{"compound": "tetragonal TiNbZn6", "space_group": "P4/mmm", "method": "HSE06 hybrid DFT", "calculated band gap [eV]": 0.0}
{"compound": "rhombohedral MgCd3S2Se2", "space_group": "R3m", "method": "HSE06 hybrid DFT", "calculated band gap [eV]": 1.9}
{"compound": "LaIrGaN", "space_group": "P4/nmm", "system": "on the lattice of LaPtGaN", "method": "DFT-LDA", "calculated band gap [eV]": 0.0}
{"compound": "wurtzite HgS", "method": "DFT-LDA", "calculated band gap [eV]": 0.0, "lab value": "HgS (P3121): band gap 2.1 eV (red form)"}
{"compound": "rhombohedral HYSe2", "space_group": "R3m", "method": "DFT (PBEsol)", "calculated band gap [eV]": 0.0}
{"compound": "tetragonal MgZnSi2As4", "space_group": "I-4", "method": "HSE12s", "calculated band gap [eV]": 1.8}
{"compound": "trigonal V2SiMoC4", "space_group": "P3m1", "system": "-1.5% isotropic strain within the (0001) plane", "method": "r2SCAN meta-GGA", "calculated band gap [eV]": 0.0}
{"compound": "MgV2Br6", "space_group": "C2/m", "system": "on the lattice of MgV2Cl6", "method": "rVV10", "calculated band gap [eV]": 0.9}
{"compound": "cubic Rb2LiGaF6", "space_group": "Fm-3m", "method": "DFT (PBEsol)", "calculated band gap [eV]": 6.3}
{"compound": "Pd3InSn2", "space_group": "Cmmm", "method": "HSE06 hybrid DFT", "calculated band gap [eV]": 0.0}
{"compound": "monoclinic Li2AlGaI8", "space_group": "C2", "method": "HSE06 hybrid DFT", "calculated band gap [eV]": 3.8}
{"compound": "tetragonal Ba2AgCuTe2F2", "space_group": "P-4m2", "system": "at 1 GPa", "method": "r2SCAN meta-GGA", "calculated band gap [eV]": 1.7}
{"compound": "orthorhombic Hf2Nb2N3", "space_group": "Imm2", "system": "constrained to the Hf2W2N3 lattice", "method": "r2SCAN meta-GGA", "calculated band gap [eV]": 0.0}
{"compound": "KNa2VO8", "space_group": "I-42m", "method": "HSE06 hybrid DFT", "calculated band gap [eV]": 3.1}
{"compound": "Cs2As2TeSSe4", "space_group": "P1", "method": "DFT-LDA", "calculated band gap [eV]": 0.0}
{"compound": "hexagonal YPd2Al3", "space_group": "P6/mmm", "system": "constrained to the YCu2Al3 lattice", "method": "r2SCAN+SOC", "calculated band gap [eV]": 0.0}